Computed values

| Compound | Symmetry | Case | Theory | Result |
|---|---|---|---|---|
| ordered Ge0.5Si2.5N4 | Pm, no. 6 | carbon dopant on a nitrogen site (site 1 of 8), C doping level: 6.25% | r2SCAN meta-GGA | unit-cell parameter a 7.711 Å; unit-cell parameter b 2.928 Å; c lattice constant 7.747 Å; average bond length at the dopant site (3 nearest neighbors) 1.836 Å; change in average atomic volume 1.349 % |
| Ge2Si3 | C2/m | Bi substituting for Ge (next to 3 Ge and 1 Si), 1 in 12 | DFT (PBE) | unit-cell parameter a 6.888 Å; unit-cell parameter b 3.979 Å; c lattice constant 16.41 Å; average bond length at the dopant site (4 nearest neighbors) 2.699 Å; change in average atomic volume 2.316 % |